Calculated properties

At the LDA level, AlIn2N3 [Cmc2_1] shows a computed lowest direct band-gap energy E_dir of 1.011 eV.
According to LDA, a free-standing 2D crystal of OSn [Pmn2_1] (3 ML) has a computed lowest direct band-gap energy E_dir of 2.089 eV. When bulk OSn (P4/nmm) is measured, the smallest direct gap is 2.27 eV.
At the PBE0@PBE level, the (11-20) surface of wurtzite MgTe [P63mc] (11.4 Å film) shows a computed lowest direct band-gap energy E_dir of 4.110 eV. Experimentally, bulk MgTe (β, wurtzite, P63mc) has a band gap of 3.49 eV (direct).
At the r²SCAN level, the (110) surface of chalcopyrite CuGaSe2 [I-42d] (7.9 Å film) shows a computed lowest direct band-gap energy E_dir of 1.425 eV. Experiment gives bulk CuGaSe2 (I-42d) a band gap of 1.68 eV (bulk).